Simulation summary

an O vacancy holding one H in amorphous InGaZnO4 of low density (4.75 g/cm³) by HSE06 (relaxed in HSE06) (remark: a learned potential made the glass; not checked against measurements; leaves out levels buried in the valence band; some of its traps are shallow in r2SCAN, and may ionise in a larger cell) -> standard deviation across sites of the occupied Kohn–Sham defect state energy, in the -1 charge state 0.37 eV